First-principles data

transition-state theory on r2SCAN+rVV10 run on organosilicate glass (SiCOH) with CH2 as a quarter of its bridges (modelled as Si32C16O48H32), one NO molecule, at one cell's bottleneck, in a ring of 7 Si, 1 C and 6 O atoms, centred 2.06 Å from the nearest atom of the undisturbed glass, closest contact O to H 2.13 Å (remark: not checked against measurements; the glass is a bond-switching model; the search can miss sites where the gas takes an electron or reacts; uncertain by an order of magnitude or more; a real film may be far more permeable) finished: log₁₀[P/(mol m⁻¹ s⁻¹ Pa⁻¹)] (that cell, dilute gas, 25 °C) = -29.0, log₁₀[P/(mol m⁻¹ s⁻¹ Pa⁻¹)] (that cell, dilute gas, 200 °C) = -23.9, log₁₀[P/(mol m⁻¹ s⁻¹ Pa⁻¹)] (that cell, dilute gas, 400 °C) = -21.2
B3LYP-D4/C-PCM run on first transition state in the aqueous cleavage of the Ge-Ge bond of Ge(SiH3)2(OH)-GeH3 (a cluster model of SiGe) by water, 3 further explicit waters, in pure water, associative path; at this point: Ge-O forms and H transfer finished: length of the Ge–Ge bond to the leaving group = 2.588 angstrom, unsigned wavenumber of the imaginary mode = 482 cm-1, r(Ge–O, forming) = 1.974 angstrom, attack angle relative to the bond to the leaving group = 87 °